DFT results

An S atom (bonded to 2 H, and to Cu of the surface) of intact adsorbed H2S on adsorbate-free Cu(111) (adsorbate coverage of 1.14 per nm²) was studied in PBEsol ΔSCF on r2SCAN+rVV10 geometries, where its binding energy of the S 2p3/2 photoemission line (zero at the Fermi level, calibrated using one measured line) equals 163.92 eV.

W on Sc's site in ScAl7N8 (Cm) (an ordered alloy) was studied in r²SCAN, where its Bader charge of the W atom in charge state +3 equals 2.56 e, its Bader charge of the W atom in charge state +2 equals 2.26 e, its Bader charge of the W atom in charge state +1 equals 1.94 e and its Bader charge of the W atom in charge state 0 equals 1.49 e.

Within ωB97M-V/SMD//B3LYP-D4, the fifth transition state in the aqueous cleavage of the Si-N bond of Si(NH2)F2-N(SiH3)2 (a cluster model of silicon nitride) by HF with H3O⁺ (3 further explicit waters, etchant at 1 mol/L, its parts already together, associative path; at this point: Si-N breaks) is found to have a Si-N WBO (bond to leaving group) of 0.11, an intrinsic atomic orbital (IAO) charge on the Si center of 1.98 e and an intrinsic atomic orbital (IAO) charge of the departing nitrogen of -1.15 e.

Within r2SCAN + Boltzmann transport, clean and atomically smooth fcc Rh(310) surface (smallest surface unit cell) (remark: this method missed its lab check) is found to have a drift-momentum loss fraction 1 − p on electron scattering (specular = 0) of 0.841, an excess resistivity × film thickness per surface, thick-film limit, mean over current directions of 5.42 μΩ cm nm, a dρ/d(1/t) per surface in the thick-film limit, J ∥ [001] of 5.52 μΩ cm nm, a dρ/d(1/t) per surface in the thick-film limit, J ∥ [1-30] of 5.32 μΩ cm nm, an unrelaxed 1 − p, with p the Fuchs specularity parameter (0 for specular reflection) of 0.826 and a surface-scattering contribution to the resistivity–thickness product per surface, thick-film limit, for fully diffuse scattering (p = 0) of 6.45 μΩ cm nm.

the aqueous cleavage of the Si-H bond of SiH(SiH3)2-H (a cluster model of silicon) by HF2⁻ with NH4⁺ (3 additional explicit water molecules, 1 M preassociated etchant, associative pathway) was studied in ωB97M-V/SMD//B3LYP-D4 (remark: this method missed its lab check), where its ΔE_elec of the reactant complex vs. separated reactants equals -20.9 kJ mol⁻¹, its ΔE_elec of TS1 (Si–F formation, 2 H transfers) vs. separated reactants equals 24.8 kJ mol⁻¹, its electronic energy change on forming the intermediate adduct from the isolated reactants equals 17.0 kJ mol⁻¹, its electronic energy of TS2 (Si–H bond cleavage and H transfer) relative to separated reactants equals 31.4 kJ mol⁻¹ and its electronic energy of the post-reaction complex with respect to the separated reactants equals -74.0 kJ mol⁻¹.

the gas-phase dissociative ionization e⁻ + Mo(C4H6)(CO) → Mo(CO)⁺ + 1,3-C4H6 + 2 e⁻ (ligand: butadiene) was studied in ωB97M-V//ωB97X-D3(BJ) (remark: not checked against measurements; unsure, as CCSD(T) disagrees), where its 0 K thermochemical threshold energy equals 8.96 eV.

Within HSE06 (partly with r2SCAN force constants) + T-matrix and Boltzmann transport, Nb substituting for Sn in rutile tin dioxide (+1 charge state, 1 × 10²⁰ defects per cm³, excluding scattering by free carriers, isotropic average) (remark: the same calculation in r2SCAN missed its lab check on dopants that give free carriers; the defect's scattering is probably a little low; the change in the bonds probably reaches beyond the atoms calculated) is found to have a phononic thermal conductivity kph at 200 K of 65.7 W/(m K), a phononic thermal conductivity kph at 400 K of 30.2 W/(m K) and a phononic thermal conductivity kph at 600 K of 19.6 W/(m K).

Within r2SCAN+rVV10, lone Na atom on a substrate-free pristine 1H-WS2 single layer (in its adsorbed configuration) (remark: the spin state depends on the k-mesh) is found to have a Na magnetic moment (Hirshfeld) of 0.00 μ_B and a net spin moment of 1 μ_B.

Ca substituting for Hf in monoclinic hafnia (#14) (overall spin moment 1 μB when the defect charge is -1, 0 μB when it is -2) was studied in HISS (remark: one charge is never the lowest (negative U); the host also self-traps holes; from an extrapolated curve; such barriers missed their lab check, and real ones can be far lower), where its classical activation energy for hole capture at charge -2, from the CC diagram equals 0.00 eV and its Marcus barrier for hole capture in charge state -2 equals 0.00 eV.

Within RPBE//rev-vdW-DF2, acac adsorbed on Ru(10-11) (acac: acetylacetonate) (remark: the same calculation in rev-vdW-DF2 missed its lab check) is found to have an E_f [CH4(g)/H2O(g)/H2(g) reference] of 5.75 eV.

An O atom (bonded to 3 In and 1 Zn; 3.59 Å from the defect) at an O vacancy (charge 0; the missing O was bonded to 1 In and 2 Zn; nearest metals In at 1.7 Å, Zn at 1.7 Å, Zn at 2.6 Å, In at 3.5 Å and In at 3.6 Å) in amorphous In-Zn mixed oxide with a molar In-to-Zn ratio of 5:1 was studied in HSE06 on r2SCAN geometries (remark: such values missed their lab check; a learned potential made the glass; the sign means little, as η is near 1), where its ¹⁷O quadrupolar coupling constant C_Q equals 2.14 MHz.

Within transition-state theory on r2SCAN+rVV10, the reaction [C3H4F3S]* + MoCl5 → Cl* + [C3H4F3S]MoCl4 at a full inhibitor layer of CF3C2H4SH (bound by CF3C2H4SH + NH2* → C3H4SF3* + NH3; 3.4 per nm²) on a-Si3N4 with 4.3 NH2/nm² and 4.3 NH/nm² (1.16 nm² slab cell, gas phase at 10 Pa) (remark: not checked against measurements; an unconfirmed saddle; its edge-sharing tetrahedra may be unusually reactive; one patch of a glass that a learned potential made; the slab has a lower form; with estimated vibrations) is found to have an Arrhenius activation energy of the reaction from the adsorbed state at 400 °C of 1.31 eV, a log10 of the prefactor of the reaction from the adsorbed state in s⁻¹ at 400 °C of 10.7, a log10[k(400 °C)/s⁻¹] for the adsorbed precursor state reacting of 0.9, a common logarithm of the rate coefficient for the reverse process (per second) at 400 °C of -1.2 and a base-10 logarithm of the reactive sticking coefficient, 400 °C of -11.8.

Within HSE06 + Boltzmann transport with a constant mean free path, BaNi2P2 (#139) (r2SCAN-relaxed structure) (remark: the same calculation in r2SCAN missed its lab check; so anisotropic that a polycrystal's value can lie far from the mean) is found to have a single-band carrier concentration at 295 K from the absolute value of the mean RH of 8.76 ×10²² cm⁻³ and a Hall mobility at 295 K normalized to a 1 nm mean free path of 0.644 cm2/V·s.

Within r2SCAN+rVV10//rev-vdW-DF2, CH2CCHCCH* + O* -> CHCCHCCH* + OH* on Mo (110) (remark: the same calculation in rev-vdW-DF2 missed its lab check) is found to have an activation energy relative to the separately adsorbed reactants of 1.27 eV.

Within r²SCAN, Si3Ge:In (P-4m2, [In] = 2.5×10²⁰ cm⁻³, 2.08% of Ge sites) (ordered alloy supercell, periodic charge-neutral doping, pristine r2SCAN lattice constants, SOC not included) (remark: the same calculation in HSE06 missed its lab check) is found to have a calculated band gap change of the undoped host at the same hole concentration in a jellium background of 0.005 eV, a m*h,opt of the undoped host at matched carrier density with jellium compensation of 0.317 m₀ and an unscreened plasma energy of the pristine host with as many holes and a uniform compensating background charge of 1.04 eV.

Within GGA-PBEsol, randomly distributed C_Si substitutional defects in cobalt disilicide (#225) (concentration 9% on the silicon sublattice, 5.8 per 100 sites overall) (remark: many defects may have changed form on relaxing; not fully relaxed) is found to have a typical C–C NN distance of 3.39 Å, a typical dNN(C→Co) of 1.95 Å, a typical dNN(C→Si) of 2.15 Å, a typical Co–Co NN distance of 3.43 Å, a typical dNN(Co→Si) of 2.24 Å and a typical Si–Si NN distance of 2.53 Å.

the midpoint of the slip by 1/3[1-100] on (0001) in a random hcp Ru0.667W0.333 alloy (without segregation) was studied in RPBE on r2SCAN geometries (remark: not checked against measurements), where its generalized stacking fault energy equals 544 mJ/m².

Within transition-state theory on rev-vdW-DF2//r2SCAN+rVV10 (no better than guessing on published processes), the initial uptake of bis(ethylcyclopentadienyl)ruthenium after the inhibitor aniline (100 Pa; a full layer wherever it stays) on bare W(110) vs. methylated amorphous SiO2 standing in for SiOCH, σ(Si-CH3) = 2.8 nm⁻², σ(OH) = 1.4 nm⁻² (at 10 Pa precursor) (remark: this method missed its lab check on sticking probabilities; first steps on ideal surfaces, not a film's selectivity; one patch of a glass that a learned potential made; the limits are for a further step that takes 1 s or no time; the slab may have a lower form; this approach missed its lab check on selectivity; uptake on SiOCH is rough; uptake on W(110) may be too high) is found to have a lower bound on the uptake rate on W(110) relative to that on SiOCH at 150 °C, as log10 of 19.0 and an upper bound on log10 of the uptake-rate ratio, W(110) to SiOCH, at 150 °C of 21.9.

An O atom (neighbours In at 2.09 Å (which has 5 O), In at 2.14 Å (5 O), In at 2.22 Å (5 O), In at 2.32 Å (5 O); 2.66 Å from the defect) at an O vacancy (charge +2; the missing O was bonded to 3 In; nearest metals In at 2.3 Å, In at 2.5 Å, In at 2.7 Å, Ga at 3.2 Å and Ga at 3.6 Å) in InGaZnO4 in a low-density amorphous state at 4.75 g/cm³ (1 eV line broadening, absolute energy scale set by the measured peak of ZnO) was studied in LAK with a full core hole on r2SCAN geometries (remark: such values missed their lab check; a learned potential made the glass), where its oxygen K-edge XAS onset (0.25 Mb cross-section threshold) equals 531.31 eV, its centre of gravity of the oxygen K-edge X-ray absorption spectrum over 528–548 eV equals 538.23 eV, its O K-edge XAS peak position (1st of 2 peaks) equals 532.4 eV and its photon energy of O K-edge absorption peak 2 of 2 equals 538.6 eV.

Within optB88-vdW on rev-vdW-DF2 geometries, an ordered monolayer of the phosphonic acid C6H7O3P (R-PO(OH)2 → RPO3* + H2, R = phenyl) on bare W(110) (4.04 molecules per nm², 2 per cell) (remark: this kind of calculation missed its lab check; such changes were mostly too negative; noisy by about 0.05 eV) is found to have a coating-induced work function change of -1.76 eV.

A Cl atom (bonded to Si; Cl-Si 2.05 Å; one of 2 alike) of intact adsorbed Si2Cl6 on bare TiSi2 (001) substrate (C54 phase) (adsorbate coverage of 0.64 per nm²) was studied in r2SCAN+rVV10 (remark: the thin slab distorts; the surface is metastable, as it has a lower form; partly dissociated, with a bond stretched by over 18%; at best metastable, as a reacted form is lower; a bond of the surface opens), where its vertical position with respect to the top non-H surface atom prior to adsorption equals 5.1 Å.

Within PBEsol on r2SCAN geometries, vacancy-mediated Cu diffusion in tantalum carbide (#225) (substitutional on the Ta site, paired with V_Ta) (remark: the same calculation in r2SCAN missed its lab check) is found to have an activation energy for diffusion with a frozen-in vacancy concentration of 4.40 eV.

gaseous PdO2⁺ (doublet, cation of: palladium dioxide) was studied in ωB97X-D3(BJ), where its ZPE correction equals 0.074 eV.

Within r2SCAN+SOC, SrAg (#62) (r²SCAN geometry, b < c < a setting) is found to have a resistivity–mean free path product for transport along a, constant-λ approximation of 20.7 ×10⁻¹⁶ Ω m², a b-axis ρ₀λ figure of merit in the constant-mean-free-path approximation of 18.0 ×10⁻¹⁶ Ω m², a (ρ₀λ)_c, constant mean free path of 31.7 ×10⁻¹⁶ Ω m² and a ρ·λ (constant-MFP model, with ρ taken as 3/Tr σ) of 22.1 ×10⁻¹⁶ Ω m².

Within GGA-PBEsol, F at the asymmetric 35.4° grain boundary (1 -4 1)/(-11 -4 5) (Σ27) in L12 Al3Sc (lowest arrangement found, 1.88 solute atoms per nm²) (remark: not checked against measurements; the solute changed the boundary's structure) is found to have a ⟨E_seg⟩ per solute atom (from its most stable bulk Al3Sc site, negative if bound) of -1.81 eV.

Within harmonic transition-state theory on optB88-vdW//rev-vdW-DF2, the surface reaction COOH_ads → CO_ads + OH_ads on tetragonal WSi2(112), Si termination (remark: the same calculation in rev-vdW-DF2 missed its lab check on barriers) is found to have a log10(kf/s⁻¹) at 200 °C of 6.5, a log10(kf/s⁻¹) at 300 °C of 7.9, a log10(kf/s⁻¹) at 400 °C of 8.9 and a base-10 logarithm of the per-site reverse rate constant in s⁻¹ at 300 °C and unit coverages of -1.4.

An In atom (neighbours O at 2.11, 2.16, 2.21, 2.24, 2.27 and 2.30 Å; nearest metal Zn at 3.17 Å; 4.74 Å from the defect) at an O vacancy holding one H (charge 0; as H on metal; the missing O was bonded to 3 In and 1 Zn; nearest metals In at 1.8 Å, Zn at 2.1 Å, In at 2.2 Å, In at 2.4 Å and Ga at 3.3 Å) in amorphous In-Ga-Zn oxide (In:Ga:Zn = 2:1:1) was studied in r²SCAN (remark: not checked against measurements; a learned potential made the glass; it may ionize in a larger cell; this method's Ga and In couplings were 30 to 70% too small in two measured radicals; the isotropic part lacks core polarization; this form is never the stable one in HSE06), where its ¹¹⁵In hyperfine tensor average (Axx + Ayy + Azz)/3 equals 57.9 MHz, its principal value of A(¹¹⁵In) with the smallest magnitude equals 57.3 MHz, its ¹¹⁵In hyperfine interaction along the principal axis of second-strongest coupling equals 57.9 MHz and its strongest principal hyperfine coupling to the indium-115 nucleus equals 58.5 MHz.

gaseous dmap (name: 1-dimethylamino-2-propoxyl radical) was studied in B2GP-PLYP-D3(BJ)//ωB97X-D3(BJ), where its EA_ad equals 1.89 eV.

SiHCl3 + SiH3N(CH3)2 → SiCl3N(CH3)2 + SiH4 (gas-phase ligand exchange) was studied in ωB97M-V//ωB97X-D3(BJ), where its κ_Eck at 100 °C for the highest-lying TS equals 1.1, its κ_Eck at 200 °C for the highest-lying TS equals 1, its κ_Eck at 300 °C for the highest-lying TS equals 1 and its κ_Eck at 400 °C for the highest-lying TS equals 1.

Within r²SCAN, Ag substituting for C in 3C-silicon carbide (#216) is found to have an unpaired-spin count for q = +3 of 0.0, an unpaired-spin count for q = +2 of 1, an unpaired-spin count for q = +1 of 0.0, an unpaired-spin count for q = 0 of 1 and a local magnetic moment on the Ag atom in charge state +2, within its PAW sphere of 0.03 μ_B.

The reaction [C2H3O2]* + RuCp2 → C5H5* + [C2H3O2]Ru(C5H5) (RuCp2 = bis(cyclopentadienyl)ruthenium) at a full inhibitor layer of acetic acid (bound by AcOH + OH* → C2H3O2* + H2O; 0.7 per nm²) on methylated a-SiO2 slab modeling SiOCH, bearing 2.8 Si-CH3 groups and 1.4 OH groups per nm² (lateral cell area: 1.45 nm²) was studied in HSE06-D3(BJ)//r2SCAN+rVV10 (remark: not checked against measurements; one patch of a glass that a learned potential made; the slab may have a lower form), where its ΔE_rxn (separated reactants → separated products) equals 2.79 eV.

Within optB88-vdW//rev-vdW-DF2, MoOCl(ad) → MoCl(ad) + O(ad) on β-Mo2N(001) (Mo/N-terminated) (remark: this method puts whole depositions too far uphill) is found to have a reaction energy with each species adsorbed separately of 1.24 eV.